Q: What does r²SCAN+rVV10 give for Zr(NEtMe)4 adsorbed on Si(100)-(2×1), with one OH and one H on each dimer, and every OH on the same side of the row (molecular adsorption, coverage 0.42 nm⁻²) (remark: at best metastable, as a reacted form is lower in r2SCAN+rVV10)?
A: The Bader net charge on the adsorbed molecule or its fragments is 0.14 e and the change in vacuum level on adsorption is -0.21 eV.

Q: What does HSE06 hybrid DFT give for Hf4NiP [P4/mcc] (r²SCAN geometry)?
A: The ballistic conductance per unit area across the (001) plane is 0.465 ×10¹⁵ S/m², the ballistic conductance per unit area across the (100) plane is 0.327 ×10¹⁵ S/m², the ballistic conductance per unit area across the (110) plane is 0.332 ×10¹⁵ S/m², the ballistic conductance per unit area across the (101) plane is 0.430 ×10¹⁵ S/m² and the ballistic conductance per unit area across the (111) plane is 0.411 ×10¹⁵ S/m².

Task: estimate the HSE06 ΔSCF on r²SCAN+rVV10 geometries result for a Cl atom (in ClMoO2; bonded to Mo) of the adsorbed product of the step MoO2Cl2 → MoO2Cl* + Cl* on bare Ge(100) p(2×2) surface with tilted dimers (surface coverage 0.78 nm⁻²) (remark: its lab check passed, but had no case like this; the product may have lower forms; less sure, as electrons probably drifted into a level that the hole pulls down).
Answer: Cl 2p3/2 core-level binding energy (CLBE, from the surface's pre-adsorption vacuum level, aligned to one measured peak) 203.47 eV

Task: estimate the HSE06-D3(BJ)//r²SCAN+rVV10 result for the reaction O-H* + SiMe2(tBu)(NMe2) → O-SiMe2(tBu)* + HNMe2 (SiMe2(tBu)(NMe2) = (tert-butyl)(dimethylamino)dimethylsilane) on amorphous SiO2 surface bearing 4.1 OH groups per nm² (1.45 nm² of surface per supercell) (remark: r2SCAN+rVV10 missed its lab check on barriers; a lower path may exist; one patch of a glass that a learned potential made; the slab has a lower form).
Answer: activation energy Ea referenced to the adsorbed state 0.81 eV and TS energy relative to separated reactants -0.33 eV

Task: estimate the r²SCAN + T-matrix and Boltzmann transport result for the point defect S_O in baddeleyite-type HfO2 (direction-averaged, for neutral defects on threefold O sites with S in a relaxed off-centre position) (remark: this method missed its lab check; the host's anharmonic force constants fit less well than usual).
Answer: lattice thermal conductivity κL (300 K, 1e17 defects/cm³) 13.0 W/m·K, phonon thermal conductivity at 300 K and a defect density of 1 × 10¹⁸ cm⁻³ 13.0 W/m·K, phonon contribution to the thermal conductivity at 300 K with 1 × 10¹⁹ defects per cm³ 12.8 W/m·K, phonon thermal conductivity at 300 K and a defect density of 1 × 10²⁰ cm⁻³ 11.0 W/m·K and kL (300 K, defect conc. 1e21 cm⁻³) 6.40 W/m·K

Q: What does r²SCAN+rVV10//rev-vdW-DF2 give for the surface reaction CH3C_ads → CH3_ads + C_ads at the Si-terminated (10-12) surface of TaSi2 (remark: not checked against measurements; the surface itself rearranges)?
A: The reaction energy relative to isolated adsorbed species, without coadsorbate interactions is 0.52 eV.

Task: estimate the rev-vdW-DF2 result for the reaction AlBrCl2* → AlBrCl* + Cl* on Al-terminated Al3Ti(110) (remark: this method puts whole depositions too far uphill).
Answer: reaction energy relative to isolated adsorbed species, without coadsorbate interactions 0.17 eV

Task: estimate the r²SCAN+rVV10 result for a free-standing (111) slab of polar orthorhombic (Pca21) ZrO2 with 10 cation layers (polarization along c, 1 F⁻ adsorbed on the positive surface and 1 O replaced by F on the negative surface per 46 Å² cell) (remark: not checked against measurements; the k-mesh can miss a band edge).
Answer: bulk-based EA of the positively polarized surface 3.09 eV and χ (bulk CBM, P⁻ surface) 2.67 eV

Task: estimate the harmonic transition-state theory on RPBE//rev-vdW-DF2 result for the elementary step SiBr2Cl* + * → SiBr2* + Cl* on tetragonal MoSi2(112) with Si termination (remark: the saddle has no imaginary mode on a rigid slab).
Answer: log10 of the forward rate constant in s⁻¹ at 200 °C 6.8, log10 of the forward rate constant in s⁻¹ at 300 °C 7.8, log10 of the forward rate constant in s⁻¹ at 400 °C 8.5 and base-10 logarithm of the per-site reverse rate constant in s⁻¹ at 300 °C and unit coverages 5.8

Q: What does rev-vdW-DF2 give for atomic N on the Ir(111) surface (1.7 N atoms/nm², most stable site)?
A: The z(N) − z(top atoms of clean surface) is 1.13 Å, the d_min(N–Ir) is 1.96 Å and the partial charge on N from Bader analysis is -0.69 e.

Q: What does harmonic transition-state theory on rev-vdW-DF2 give for the elementary step SiFN(CH3)2* + * → SiN(CH3)2* + F* on NiSi2(111) with Si termination (remark: this method missed its lab check on barriers)?
A: The log10 of the forward rate constant in s⁻¹ at 200 °C is 4.0, the log10 of the forward rate constant in s⁻¹ at 300 °C is 5.8, the log10 of the forward rate constant in s⁻¹ at 400 °C is 7.1 and the base-10 logarithm of the per-site reverse rate constant in s⁻¹ at 300 °C and unit coverages is 4.1.

Task: estimate the r²SCAN+rVV10 result for tetragonal (P42/nmc) Hf0.5Zr0.5O2 doped with 6.25 at.% Ce (cation basis) (epitaxial constraint: polar phase (111), biaxial strain -1%, orientation of lowest energy for this phase, 1 SQS, Hf15Zr15Ce2O64).
Answer: ECN(O) 3.3 and average first-shell bond length of O 2.154 Å

Q: What does optB88-vdW//rev-vdW-DF2 give for CH3Cl* → CH3* + Cl* on Al/Ni-terminated NiAl(110) (remark: the same calculation in rev-vdW-DF2 missed its lab check)?
A: The transition-state energy relative to the adsorbed reactant is 0.82 eV and the transition-state level on the energy profile, with the gas-phase reactant as zero is 0.45 eV.

Q: What does HSE06 on r²SCAN geometries give for a Zn atom (bonded to 4 O at 1.92 to 2.01 Å) in amorphous In-Ga-Zn oxide (In:Ga:Zn = 5:1:6) (defect-free, quenched sample 1) (remark: such values missed their lab check; a learned potential made the glass)?
A: The C_Q (e²qQ/h) of ⁶⁷Zn is 17.0 MHz.

Q: What does r2SCAN meta-GGA give for an O atom (bonded to 2 In and 2 Zn; 3.43 Å from the defect) at interstitial H (charge -1; as a hydroxyl; nearest metals Ga at 2.3 Å, Zn at 2.5 Å, In at 2.7 Å, In at 2.8 Å and Zn at 2.8 Å) in amorphous mixed oxide of indium, gallium and zinc in the atomic proportions 2:1:1 (remark: not checked against measurements; a learned potential made the glass; it may ionize in a larger cell; metals trap two of the electrons, and in HSE06 such forms are almost never as stable as charge +1; includes a lasting rearrangement of the glass; without the cell's charged background, about 0.2 eV higher per unit of positive charge; with the core hole its sign may differ)?
A: The O 1s BE shift (initial state only) vs. mean O BE of the defect-free film is 0.23 eV and the O 1s binding energy shift without final-state effects, relative to the same atom in the absence of the defect is 0.34 eV.

Q: What does HSE06+rVV10 on r²SCAN+rVV10 geometries give for one Rh atom on suspended single-layer 1H-MoSe2 containing one Mo vacancy (remark: not checked against measurements; a trap on the path costs more to leave; leaving the opening costs more)?
A: The energy barrier for passing through the monolayer from the landing site is 0.43 eV.